## CoCu2 in P-62m, on the lattice of CoAl2
PBEsol+DMFT results
calculated bandgap: 0.00 eV

## KNaZn2Sb2 in P-3m1
LDA (VWN) results
calculated bandgap: 0.47 eV

## ScWB2 in Amm2
DFT (PBEsol) results
formation energy per atom: -0.60 eV per atom

## wurtzite InSb in P63mc, -0.75% strain applied along the [0001] axis
HSE06 hybrid DFT results
calculated bandgap: 0.39 eV
experiment: unstrained InSb (sphalerite, F-43m): band gap 0.17 eV (300 K, direct)

## MgZnBe2Se4 in I-4
HSE06 hybrid DFT results
remark: doubtful: it includes the strain energy of another functional's geometry
E_mix (ref. MgBeSe2 and ZnBeSe2, both I-42d): 4.856 meV per atom

## ordered Sr0.25Ca0.75F2 in Pm-3m
r2SCAN meta-GGA results
cell volume per atom: 14.1 Å^3/atom

## InAl5N4Sb2 in R3
rev-vdW-DF2 results
remark: doubtful: it includes the strain energy of another functional's geometry
formation energy per atom: -0.55 eV per atom

## TaNbRh4Al6 in I4/mmm
HISS results
cell volume per atom: 14.1 Å^3/atom